Simulation summary

According to HSE06-D3(BJ) on r²SCAN+rVV10 geometries, a bilayer of α-In2Se3-type Al2Se3 (fourfold side down) in AbBcA AbBcA stacking (sites lettered from the bottom, anions in capitals) (remark: not checked against measurements) has a change in electrostatic potential from the bottom vacuum to the top vacuum of -3900.2 mV. According to LDA, P-doped layered hexagonal GaN, held flat, with P on 2.08% of anion sites (stress-free, Ga48PN47 cell) (remark: not checked against measurements) has a lattice constant a of 3.289 Å and a c of 4.734 Å. According to ωB97M-V/SMD//B3LYP-D4 with no outer waters, [In(C6H4O2)3]³⁻(aq) (distorted octahedral, singlet, ligand bound by 6 phenolic O; ligand, in any protonation state: catecholate) has an In charge in Knizia's intrinsic atomic orbital scheme of 1.44 e and a mean intrinsic atomic orbital charge per catecholate ligand of -1.48 e. According to RPBE, F diffusion along the Σ7 (321)[-111] symmetric tilt grain boundary in bcc Mo (remark: the same calculation in r2SCAN missed its lab check) has an energy of the segregated solute minus that at its most stable site in bulk Mo of -2.40 eV. According to optB88-vdW//rev-vdW-DF2, the reaction Co(EtCp)2(g) + 28/3 O3(g) → Co(s) + 14 CO2(g) + 9 H2(g) (remark: this method missed its lab check, putting depositions too far uphill) has a reaction energy (electronic) of -67.79 eV, a Gibbs reaction energy at 200 °C, all gases at 1 bar each of -76.49 eV, a Gibbs reaction energy at 300 °C, all gases at 1 bar each of -78.05 eV and a Gibbs reaction energy at 400 °C, all gases at 1 bar each of -79.62 eV. At the r2SCAN level, an O atom (bonded to 3 Ga; 3.69 Å from the defect) at an O vacancy with one H 3.4 Å away (charge +1; as H on metal; the missing O was bonded to 1 In and 3 Ga; the metals nearest to the vacant site are Ga at 1.8 Å, Ga at 2.0 Å, Ga at 2.2 Å, In at 2.7 Å and Ga at 3.3 Å) in amorphous In-Ga mixed oxide with a molar In-to-Ga ratio of 1:2 (remark: such values missed their lab check; a learned potential made the glass) shows an oxygen-17 quadrupolar coupling C_Q of 5.27 MHz and an EFG asymmetry parameter η of 0.43. At the r2SCAN level, Mg/Zr co-substituted wurtzite-type AlN with cation fractions x_Mg = 12.5% and x_Zr = 12.5% and the dopants successively filling adjacent cation planes normal to [0001] (stress-free, Al36Mg6Zr6N48 cell, uniform polarization reversal through the layered hexagonal structure) (remark: the same calculation in r2SCAN+rVV10 missed its lab check; real films switch at far lower fields) shows an intrinsic switching field from the maximum slope of the energy path, forward of 26.7 MV/cm and an intrinsic coercive field from the maximum slope of the switching path, backward of 26.7 MV/cm. According to r²SCAN+rVV10, the etch step *GaF2 + *O + HF(g) + H2O(g) → *GaF2-F + *O-H + H2O(g) (HF splitting its H-F bond over GaF2 and O, with H2O as the proton's relay) on fluorinated β-Ga2O3(010) with 2.9 terminal and 8.7 bridging F per nm² (at a site with one Ga that starts bonded to F at 1.75, F at 1.99, O at 1.87, O at 1.87 and O at 2.05 Å, 1.37 nm² cell) (remark: the surface is metastable, as it has a lower form) has a vacuum-aligned highest occupied level of the product slab, free of gaseous products of -8.98 eV, a lowest unoccupied eigenvalue of the reacted slab, referenced to the vacuum level, with no gas-phase products present of -5.75 eV and an outward surface dipole change per cell from before to after the step, with any gas-phase product removed of -0.05 e Å. According to r²SCAN+rVV10, an adsorbed In_6 cluster on the clean (001) surface of C54-type TiSi2 (lowest form found, unreacted with the surface) (remark: this method missed its lab check; rests on an intact structure that is metastable against reacting with the surface; the thin slab distorts; the surface is metastable, as it has a lower form) has a binding energy per atom relative to isolated adatoms (positive = bound) of 0.30 eV, an energy required to detach a single atom from the cluster onto the bare surface as an isolated adatom of 0.46 eV, an energy cost of dividing into two surface-bound clusters with 4 and 2 atoms of 0.33 eV and an energy cost of dividing into two surface-bound clusters with 3 and 3 atoms of 0.62 eV. At the r2SCAN level, interstitial O near the interface of Si2N2O on Si(001) (0.3 Å into the Si from interface 2, bonded to 2 Si at charge 0, bonded to 2 Si at charge -2) (remark: one site in one model; its rebonding leaves an atom further out short of a bond; the defect moves or rebonds away from this site; the same calculation in HSE06 missed its lab check) shows an effective U for charge state -1 of -1.90 eV. At the r2SCAN level, a Ga atom (bonded to 4 O; 3.21 Å from the defect) at an O vacancy with one H 2.1 Å away (charge -1; as H on metal; the missing O was bonded to 1 Ga and 2 Zn; the metals nearest to the vacant site are Ga at 1.4 Å, Zn at 1.7 Å, Zn at 1.7 Å, Zn at 2.9 Å and Ga at 3.2 Å) in amorphous Ga-Zn mixed oxide with a molar Ga-to-Zn ratio of 1:5 (remark: such values missed their lab check; a learned potential made the glass; metals trap two of the electrons, and in HSE06 such forms are almost never as stable as charge +1) shows a NQCC C_Q for Ga-71 of 12.4 MHz and an EFG asymmetry parameter η of 0.75. At the r²SCAN+rVV10//rev-vdW-DF2 level, Rh(EtCp)(chd) adsorbed on Rh(211) precovered with 1.1 (EtCp) per nm² (1.78 nm² cell, chd: 1,3-cyclohexadiene) (remark: the same calculation in rev-vdW-DF2 missed its lab check on clean surfaces; an adsorbate's ring lies on the surface, and has nearly left its metal; the slab's lower magnetic state isn't used) shows a chemisorption or physisorption energy (negative if bound) of -3.82 eV and a change in adsorption energy relative to the clean surface (positive = weaker binding) of 0.41 eV. At the r2SCAN level, interstitial S (S_i) diffusion in RhAl in #221 (at the highest saddle for diffusion in three dimensions, S next to 4 Al and 2 Rh) shows a shortest S-Al interatomic distance of 2.07 Å, a shortest S-Rh interatomic distance of 2.12 Å, a distance from S to the nearest ideal Al lattice site of 1.55 Å and a S jump distance of 1.41 Å. According to HSE06 at r²SCAN's lattice, C on O's site in HfO2 in Pca21 (charge +1, at a 4-fold site of O, C1 symmetry, local vibrational mode: the only one, mainly a stretch of O-C) (remark: its lab check passed, but had no case like this) has a harmonic vibrational frequency of 988 cm^-1. According to DD-RSH-CAM, Ir on Bi's site in rhombohedral Bi2Se3 in R-3m (remark: this method missed its lab check) has a sole stable charge state of 0.00 e. At the r²SCAN+rVV10 level, the reaction Si-Si + HBr → Si-Br + H-Si of one molecule with one Si-Si bond in non-crystalline SiOₓ of composition x = 1.75 (Si40O70 cell) (at one 2.38 Å bond picked as typical, with the attacked Si bonded to 3 O and 1 Si, and the leaving Si to 3 O and 1 Si at angles of 107°, 108° and 118° to the bond) (remark: the glass is a bond-switching model) shows a ZPE correction to the energy of the reactant complex (relative to the isolated molecule and pristine glass) of 0.05 eV and a ZPE-corrected minus uncorrected reaction energy (both measured from the free gas and the empty glass) of 0.13 eV. At the DD-PBE0 on HSE06 geometries level, a F–F defect pair (FO–FO) in θ-Al2O3 (charge -1, spin 1/2, on the O site with 3 Al at a mean 1.83 Å and the O site with 3 Al at a mean 1.79 Å, about C1 symmetry, nucleus: Al with 5 O at 1.88 to 2.04 Å, 2.86 Å from the atom with the most spin) (remark: the isotropic part lacks core polarization) shows an isotropic ²⁷Al HFCC of 558 MHz and a ²⁷Al anisotropic hyperfine constant b (A∥ = a + 2b) of 20.8 MHz. According to r2SCAN, (111) cleavage through a layer of substitutional Ti on Co sites in CoSi2 in #225 (fluorite-type structure, 2.05 Ti per nm² or 1 per 4 primitive cells of the plane, neutral cell, cut between atomic planes 1.53 Å apart, with Si outermost on both sides) (remark: not checked against measurements) has a change in rigid work of separation per Ti atom relative to the pure crystal of -0.68 eV, a maximum traction under rigid separation of 29.6 GPa and a relative change in maximum cleavage stress compared with the pristine crystal of -3.8 %. At the r²SCAN-D4//ωB97X-D3(BJ) level, the gas-phase abstraction Ti(N(CH3)2)2Cl2 + SiCl3 → Ti(N(CH3)2)2Cl + SiCl4 (remark: the same calculation in ωB97M-V missed its lab check on activation energies; the saddle lies below the separated products) shows a H(TS) − H(separated reactants) at 298 K on the doublet (S = 1/2) surface of 6.7 kJ/mol. At the r²SCAN+rVV10 level, the reaction Si-O + HBr → Si-Br + H-O of one molecule with one Si-O bond in low-k organosilicate glass (SiCOH) with a 1:3 CH3:Si ratio (Si30C10O55H30 supercell) (at one 1.65 Å bond picked for a low transition state, with the attacked Si bonded to 3 O and 1 C, and the leaving O to 2 Si at an angle of 122° to the bond) (remark: the glass is a bond-switching model) shows a ZPE correction to the energy of the reactant complex (relative to the isolated molecule and pristine glass) of 0.04 eV and a ZPE-corrected minus uncorrected reaction energy (both measured from the free gas and the empty glass) of 0.12 eV. At the r²SCAN+rVV10//rev-vdW-DF2 level, SiH3OC(CF3)(CHC(CF3)(O))* → hfac* + SiH3* on Ir(111) (hfac: hexafluoroacetylacetonate) (remark: the same calculation in rev-vdW-DF2 missed its lab check; the path may rise further; it probably has a faster way to split; only an estimate, as no saddle converged; further bonds break past the saddle) shows an energy barrier for the surface reaction from the adsorbed initial state of 0.05 eV and an energy of the activated complex relative to the reactant in the gas phase of -0.30 eV. According to transition-state theory with Eckart tunneling on ωB97M-V//ωB97X-D3(BJ), the gas-phase formation of Sn(CH3)3Cl and CH4 from Sn(CH3)4 and HCl by protonolysis (remark: this method missed its lab check on rates) has a log10 of the bimolecular rate constant in cm³/(molecule·s) at 100 °C (high-pressure limit) of -24.9, a log10 of the bimolecular rate constant in cm³/(molecule·s) at 200 °C (high-pressure limit) of -22.3, a log10 of the bimolecular rate constant in cm³/(molecule·s) at 300 °C (high-pressure limit) of -20.6 and a log10 of the bimolecular rate constant in cm³/(molecule·s) at 400 °C (high-pressure limit) of -19.3. According to PBEsol, Al-segregated Rh(111)/wz-AlN(000-1) coincidence interface, N-terminated (one solute atom per 0.75 nm², matched at 4:3 surface cells, rotated by 30°, AlN strained by -0.1% and -0.1%) (remark: not checked against measurements; an idealized interface, with no sites tried inside the AlN) has a segregation energy at the most stable site, relative to a substitutional site in bulk Rh (negative = favorable segregation) of -0.31 eV. At the RPBE ΔSCF on r²SCAN+rVV10 geometries level, a surface Ta atom (bonded to 5 N, and to Cl of the adsorbate; 0.6 Å below the adsorbate-free surface's top heavy atom) beside the adsorbed product of the step MoO2Cl2 → MoO2Cl* + Cl* on structurally distorted (100)-oriented cubic TaN with a bare surface (coverage 0.65 per nm²) (remark: its lab check passed, but had no case like this; the thin slab distorts; the surface is metastable, as it has a lower form; the program warned about the relaxation's electronic state; the slab is probably too thin, so it may be 0.4 eV off; its calibration, in a metal, may not carry over; the product may have lower forms) shows a binding energy of the Ta 4f7/2 photoemission line (zero at the Fermi level, calibrated using one measured line) of 24.00 eV.